Simulation summary

Q: What does r²SCAN-D4//ωB97X-D3(BJ) give for the reactant complex of the gas-phase ligand exchange Pt(CH3)2(cod) + BH3 → PtH(CH3)(cod) + BH2CH3 (singlet; cod: 1,5-cyclooctadiene) (remark: not checked against measurements)?
A: The enthalpy at 298 K relative to the separated reactants is -45.0 kJ/mol.

Task: estimate the r²SCAN-D4//ωB97X-D3(BJ) (ωB97X-V for some structures) result for the reactant complex of the gas-phase oxidative addition Ru(cymene) + HCl → RuH(cymene)Cl (triplet; cymene: p-cymene) (remark: not checked against measurements).
Answer: enthalpy at 298 K relative to the separated reactants -61.7 kJ/mol

Q: What does r²SCAN-D4//ωB97X-D3(BJ) give for the pre-reactive complex of the abstraction MoBr4 + H → MoBr3 + HBr in the gas phase (spin multiplicity 4) (remark: not checked against measurements)?
A: The enthalpy at 298 K relative to the separated reactants is -40.4 kJ/mol.

Task: estimate the PBE0-D3(BJ)//ωB97X-D3(BJ) result for an intermediate of the gas-phase ligand exchange Hf(N(CH3)2)4 + BH3 → HfH(N(CH3)2)3 + BH2N(CH3)2 (singlet, both breaking and forming bonds present) (remark: not checked against measurements).
Answer: enthalpy at 298 K relative to the separated reactants -219.6 kJ/mol